1. GaScBN$_3$ [P3m1, No. 156]: DFT-PBE electron band mass 0.27 m₀